Within PBE, CuNi (I4_1/amd) is found to have a mean Fermi velocity of 2.013 10⁵ m/s, a Drude plasma energy (mean over directions) of 3.708 eV, a Drude plasma energy (in the basal plane) of 3.886 eV, a Drude plasma energy (along c) of 3.321 eV, a resistivity times mean free path, ρλ (mean over directions) of 12.57 10⁻¹⁶ Ω m² and a resistivity times mean free path, ρλ (in the basal plane) of 12.51 10⁻¹⁶ Ω m².
Within PBEsol, Mg2GeSnN4 (Pc) (+2% biaxial strain in the (001) plane) is found to have a mean electron effective mass of 0.18 electron masses.
SbVS4 (P-6m2) (no spin) was studied in r2SCAN (remark: doubtful: it includes the strain energy of another functional's geometry), where its energy relative to the ferromagnetic start equals 214.3 meV per V atom.
SnCdSiGeO7 (P1) (+2.4% uniaxial strain along [010], other dimensions held) was studied in mBJ (remark: doubtful), where its hole mass (harmonic mean over directions) equals 2.507 m_e.